Q: What does DFT-LDA give for Mo$_2$Ti (010) (Fmmm, #69) (thickness t = 11.4 Å)?
A: The work function is 4.93 eV.

Task: estimate the DFT-LDA result for WC-type niobium nitride (11$\bar{2}$0) (thickness t = 5.9 Å).
Answer: density of states within about 0.2 eV of the Fermi level 0.628 states/eV per atom

Q: What does WC give for S-site P (1-fold site) in a sheet of Bi$_2$OS$_2$ (x_P = 12.5%) (remark: doubtful)?
A: The work function is 5.21 eV.

Q: What does r2SCAN+D3(BJ) give for ordered In$_{0.75}$Ga$_{0.25}$Te$_{0.5}$Se$_{0.5}$ (P3m1, #156)?
A: The calculated widest gap near the Fermi level is 0.713 eV and the calculated gap between filled and empty levels is 0.713 eV.

Q: What does DFT-LDA give for the (101) surface of YOCl (P4/nmm) (6.6 Å film)?
A: The mean distance to the nearest neighbour is 2.319 Å, the distance between the film's outermost nuclei is 7.017 Å and the shortest distance between two atoms is 2.133 Å.

Task: estimate the DFT (PBE) result for FeBiLaScO$_6$ (R3, #146) (remark: not the ground state; doubtful: it includes the strain energy of another functional's geometry).
Answer: energy of mixing from ScBi2FeO6 and ScLa2FeO6 in the R3 structure -19.55 meV/atom

Task: estimate the PET-OMat-S (machine-learned potential) result for Si substituting for Ga (site 1 of 2) in Ga3AlAs4 (P-4m2) (under +1% of biaxial strain in the (001) plane, 1 in 12).
Answer: substitution energy 0.93 eV

Task: estimate the optB88-vdW result for a neutral Al self-interstitial in Al$_{12}$Nb (Im$\bar{3}$, #204) (26-site supercell, μ_Al at the Al-rich limit) (remark: doubtful: it includes the strain energy of another functional's geometry).
Answer: defect formation energy 1.52 eV

Task: estimate the DFT (r2SCAN) result for a neutral Pt vacancy in PtVTi$_2$ (Fm$\bar{3}$m, #225) (32-atom supercell, referenced to the pure elements).
Answer: defect formation energy 4.03 eV

Task: estimate the DFT (r2SCAN) result for Mg$_3$SSe$_2$ (I$\bar{4}$m2, #119).
Answer: lattice constant a 4.135 Å and lattice constant c 17.49 Å

Task: estimate the DFT (PBE) result for the (11-20) surface of RhCu (P-6m2) (8.0 Å film).
Answer: density of states within about 0.2 eV of the Fermi level 1.353 states/eV per atom and largest spin moment on one atom 0.003 μB

Task: estimate the PET-OMat-S (machine-learned potential) result for a neutral Hf vacancy (site 2 of 2) in Hf2GeSiO8 (I-4) (24-atom cell, from the pure elements).
Answer: defect formation energy 16.83 eV

Q: What does HSEsol give for A-type lutetium oxide (10$\bar{1}$1) (thickness t = 8.1 Å)?
A: The calculated smallest direct gap is 4.824 eV.
Measurements on bulk Lu2O3 (Ia-3) find a band gap of 5.5 eV.

Q: What does DFT (PBEsol) give for a neutral Cu interstitial in ordered Cd$_{0.75}$Zn$_{0.25}$S$_{0.75}$Se$_{0.25}$ (R3m, #160) (32-atom host supercell)?
A: The calculated widest gap near the Fermi level is 0.721 eV and the calculated gap between filled and empty levels is 0.000 eV.

Task: estimate the DFT (r2SCAN) result for Co$_3$PtPd$_2$O$_6$ (100) (C2/m, #12) (thickness t = 19.0 Å).
Answer: density of states within about 0.2 eV of the Fermi level 0.283 states/eV per atom

Task: estimate the DFT (PBEsol) result for Al$_4$Ga$_4$P$_3$N$_5$ (I$\bar{4}$2m, #121) (remark: doubtful: it includes the strain energy of another functional's geometry).
Answer: energy of formation -0.59 eV/atom